chlorine [I4/m] | HSE06+D3 (remark: doubtful: two programs disagree under rVV10) | calculated band-gap energy: 4.19 eV
Ca5B3O9F [Cm], +1.5% uniaxial strain along [010], other dimensions held | DD-r2SCANH | calculated direct band gap: 8.017 eV